Calculated properties

Compound, Space group, Case, Functional, Effective mass of electrons [m_0]
LiCuH2, R-3m, started as C2/m, PBE, 0.15